DFT results

ZrGeTe4 (Cmc21) by rev-vdW-DF2 → density 6.31 g/cm³, energy above competing phases -5 meV/atom
nickel tungsten oxide (NiWO<sub>4</sub>) (#13), element: O, face: (0 0 1) by r²SCAN+U → energy of a vacancy of O in a face 3.82 eV